| crystal | system | theory | remark | lowest segregation energy relative to an interstitial site in bulk TaN (negative = favored) [eV] |
|---|---|---|---|---|
| Cu in an interstitial site at the (11-21) twin boundary of WC-structured TaN | 1 solute atom per 0.66 nm² | DFT-PBEsol | not checked against measurements | -3.69 |